Crystal	Case	Theory	Central atom–ligand distance d(P–S) [Å]	Smallest sulfur–phosphorus–sulfur angle [degrees]	Largest sulfur–phosphorus–sulfur bond angle [degrees]
gaseous P(SMe)3	name: tris(methanethiolato)phosphine	ωB97X-D3(BJ)	2.099	94	105